Simulation summary

We ran rev-vdW-DF2 on Cd<sub>2</sub>AsI (R-3m) (remark: doubtful: it includes the strain energy of another functional's geometry) and found that its energy of formation is -0.30 eV/atom.